Ga4NP2As [I-42m]; r2SCANh; cell volume per atom: 18 Å^3/atom